First-principles data

We ran GGA-PBE on MoTa2VO8 in Cm and found that its density of states within about 0.4 eV of the Fermi energy is 0.300 states/eV per atom, its degree of spin polarisation around EF is -1.01 % and its largest local spin magnetic moment μ_spin is 1.524 μB. We ran GGA-PBEsol on YFe3GaBi in P-6m2 (+3% uniaxial strain along [1-100]) and found that its density of states within about 0.4 eV of the Fermi energy is 0.678 states/eV per atom, its largest local spin magnetic moment μ_spin is 2.129 μB, its strain energy Es is 6.259 meV per atom and its uniaxial stress σ (positive in tension) is 3.792 GPa. When AgAl2NbCo8 in P3m1 is calculated with r2SCAN meta-GGA, the density of states within about 0.4 eV of the Fermi energy is 0.860 states/eV per atom, the degree of spin polarisation around EF is -49.62 % and the largest local spin magnetic moment μ_spin is 1.832 μB. When Pt4SSe3Te4 in P3m1 (-1% uniaxial strain along [0001]) is calculated with DFT-LDA, the density of states within about 0.4 eV of the Fermi energy is 0.346 states/eV per atom. We ran r2SCAN meta-GGA on PtTiMo2Te8 in Pmm2 and found that its density of states within about 0.4 eV of the Fermi energy is 0.604 states/eV per atom. We ran r2SCAN meta-GGA on In in R-3m (remark: doubtful) and found that its density of states within about 0.4 eV of the Fermi energy is 0.394 states/eV per atom. When ordered NbWSe2.5Te1.5 in Pm is calculated with r²SCAN+D3(BJ), the density of states within about 0.4 eV of the Fermi energy is 0.378 states/eV per atom. We ran r2SCAN meta-GGA on orthorhombic Ni2Ge (+4.5% shear strain between [010] and [001]) (remark: doubtful: the average over energy may be far from the value at the Fermi level itself, and can even change the other way) and found that its density of states within about 0.4 eV of the Fermi energy is 0.457 states/eV per atom.